Computed values

compound  symmetry  system  method  remark  change in rigid work of separation per H atom relative to the pure crystal [eV]  rigid-block cohesive strength estimated at the separation of maximum traction in r2SCAN [GPa]  relative change in cohesive strength vs. the pure crystal (estimated at the r2SCAN peak-stress separation) [%]
Al  Fm-3m  cleavage along a (111) plane decorated with H interstitials, H areal density 1.61 nm⁻², i.e. 1 per 9 in-plane primitive cells, uncharged cell, interlayer spacing 2.30 Å at the cut  RPBE on rescaled r²SCAN geometries  not checked against measurements  -0.45  10.1  -7.5
Ru  P6<sub>3</sub>/mmc  cleavage along a (0001) plane decorated with H interstitials, H areal density 15.79 nm⁻², i.e. 1 per 2D primitive cell, uncharged cell, interlayer spacing 2.13 Å at the cut  PBEsol on rescaled r²SCAN geometries  not checked against measurements  -0.84  33.3  -19.0
Mo  Im-3m  cleavage along a (100) plane decorated with H interstitials, H areal density 10.07 nm⁻², i.e. 1 per 2D primitive cell, uncharged cell, interlayer spacing 1.58 Å at the cut  PBEsol on rescaled r²SCAN geometries  not checked against measurements; may be of another magnetic state  -0.81  35.0  -17.0
Cu  Fm-3m  cleavage along a (110) plane decorated with H interstitials, H areal density 2.77 nm⁻², i.e. 1 per 4 in-plane primitive cells, uncharged cell, interlayer spacing 1.26 Å at the cut  PBEsol on rescaled r²SCAN geometries  not checked against measurements  -0.46  23.0  -4.2